ordered Mg0.5Zn0.5Se [P-4m2, no. 115], C incorporated on the Zn sublattice, ordered compound, μ_i set to the pure elements
functional: r²SCAN+rVV10 with HSE06 band edges
remark: not checked against measurements
E_form (E_F at midgap): 6.75 eV
defect charge state q (E_F at midgap): 0.00 e

ordered Hf0.5Zr0.5O2 [P2_1, no. 4], Ag interstitial, ordered compound, μ_i set to the pure elements
functional: rev-vdW-DF2 with HSE06 band edges
remark: a lower state may be missing; not checked against measurements
E_form (E_F at midgap): 5.67 eV
defect charge state q (E_F at midgap): 1 e

GaAl3P4 [P-43m], C on P's site, an ordered alloy, with the pure elements as reservoirs
functional: rev-vdW-DF2 with HSE06 band edges
remark: not checked against measurements
E_form (E_F at midgap): 1.93 eV
defect charge state q (E_F at midgap): -1 e

ordered ZnSe0.25S0.75 [P-43m, no. 215], Pb incorporated on the Zn sublattice, ordered compound, μ_i set to the pure elements
functional: rev-vdW-DF2 with HSE06 band edges
remark: not checked against measurements
E_form (E_F at midgap): 1.99 eV
defect charge state q (E_F at midgap): 0.00 e

ordered Ga0.5Al0.5Sb [P-4m2, no. 115], Nb incorporated on the Al sublattice, ordered compound, μ_i set to the pure elements
functional: rev-vdW-DF2 with HSE06 band edges
remark: not checked against measurements
E_form (E_F at midgap): 2.57 eV
defect charge state q (E_F at midgap): 0.00 e